Computed values

[r2SCAN with spin–orbit coupling] Bi3SbSe6 (#11), negative charge carriers (e⁻) (remark: The undoped crystal's own electrons and holes change the coefficient by 10 μV/K or more up to 10¹⁸ per cm³ at 600 K and up to 10¹⁹ at 900 K, and the second set's often at heavier doping and lower temperature too. Those values hang on the gap, and on giving electrons and holes the same relaxation time. r2SCAN usually makes a gap too narrow. HSE06 gives these bands a gap of 0.86 eV): Seebeck coefficient at 900 K (doping 1e+18 per cm³) = -270 μV/K, Seebeck coefficient at 900 K (doping 1e+19 per cm³) = -347 μV/K, Seebeck coefficient at 900 K (doping 1e+20 per cm³) = -200 μV/K, Seebeck coefficient at 900 K (doping 1e+21 per cm³) = -65 μV/K
[HSE06 with spin–orbit coupling] GaAlP2 (#160), hole carriers: highest power factor over relaxation time (300 K) = 17 ×10¹⁰ W/(m K² s), highest power factor over relaxation time (600 K) = 49 ×10¹⁰ W/(m K² s), highest power factor over relaxation time (900 K) = 86 ×10¹⁰ W/(m K² s)
[r2SCAN with spin–orbit coupling] KPt2Se3 (#166), hole carriers (remark: The undoped crystal's own electrons and holes change the coefficient by 10 μV/K or more up to 10¹⁹ per cm³ at 900 K, and the second set's often at heavier doping and lower temperature too. Those values, of which some even have their sign reversed, hang on the gap, and on giving electrons and holes the same relaxation time. r2SCAN usually makes a gap too narrow. HSE06 gives these bands a gap of 1.44 eV): highest power factor over relaxation time (300 K) = 12 ×10¹⁰ W/(m K² s), highest power factor over relaxation time (600 K) = 22 ×10¹⁰ W/(m K² s), highest power factor over relaxation time (900 K) = 27 ×10¹⁰ W/(m K² s)
[r2SCAN] gamma-BiB3O6 (P21/c), at 600 K: frequency below which heat is carried (50%) = 131 cm-1, frequency below which heat is carried (90%) = 703 cm-1
[r2SCAN with spin–orbit coupling] AgInTe2 (I-42d), electrons (remark: The undoped crystal's own electrons and holes change the coefficient by 10 μV/K or more up to 10¹⁸ per cm³ at 900 K, and the second set's often at heavier doping and lower temperature too. Those values hang on the gap, and on giving electrons and holes the same relaxation time. r2SCAN usually makes a gap too narrow. HSE06 gives these bands a gap of 0.79 eV): highest power factor over relaxation time (300 K) = 0.88 ×10¹⁰ W/(m K² s), highest power factor over relaxation time (600 K) = 2.5 ×10¹⁰ W/(m K² s), highest power factor over relaxation time (900 K) = 7.8 ×10¹⁰ W/(m K² s)
[r2SCAN+U] TaMoO4 (#109): net magnetic moment = 0.2 μB per atom
[r2SCAN] SrAs2O6 (#193), temp. 300 K: median free path (heat carriers) = 41 nm, median speed (heat carriers) = 3.4 km/s, median lifetime (heat carriers) = 13 ps
[r2SCAN] La2Al2GeS8 (#36) (remark: signs depend on the cell's orientation): Pockels coefficient (r33) = -1.50 pm/V, Pockels coefficient (r13) = 1.21 pm/V, Pockels coefficient (r42) = 0.59 pm/V, Pockels coefficient (r23) = 0.53 pm/V, Pockels coefficient (r51) = 0.40 pm/V